Task: estimate the r2SCAN result for Al$_{4}$Sb$_{3}$N [#215].
Answer: volumetric mass density 4.384 g/cc, average nearest-neighbour interatomic distance 2.251 Å, a-axis length 5.693 Å and average distance between each Al atom and its closest neighbour 2.010 Å